L12 Pd3Ti (Pm-3m), Fe on the Ti site (Fe_Ti), sublattice concentration 1/8 / GGA-PBEsol (remark: doubtful) / density of states within about 0.4 eV of the Fermi level 0.424 states/eV per atom
FeCoNi2 (P-3m1), (11-20) surface, 7.4 Å film / optB88-vdW / density of states within about 0.2 eV of the Fermi level 1.231 states/eV per atom / spin polarisation near the Fermi level -77.03 % / largest spin moment on one atom 3.048 μB
C7Hf3Nb3Ti (Cm), neutral antisite Nb on the Hf sublattice (Nb_Hf) (site 3 of 3), 42-site supercell, all Δμ = 0 relative to the elemental phases / SevenNet-l3i5 (machine-learned potential) / formation energy 0.8 eV
Au5Zn2 (C2/c), (001) surface, 3.7 Å film / HSE06 / work function 4.4 eV
VRu4Si3 (P4/mmm), neutral Ru-on-V antisite, 32-atom cell, from the pure elements / optB88-vdW (remark: doubtful: it includes the strain energy of another functional's geometry) / formation energy 2.3 eV
B2GaP2Sb (P3m1), (11-20) facet, 3.6-Å-thick slab / r²SCAN / calculated smallest direct gap 1.632 eV
Ta2VO6 (P-31m) / PBEsol+U (remark: doubtful) / mean electron effective mass 1.43 m_e
PtS6SnTa (Cm) / HSE06 / density of states within about 0.2 eV of the Fermi level 0.303 states/eV per atom